Computed values

compound  symmetry  method  computed band gap E_g [eV]
Au-Ag-Sn compound AuAg₂Sn₂  I4mm, tetragonal  vdW-DF3-opt2  0.00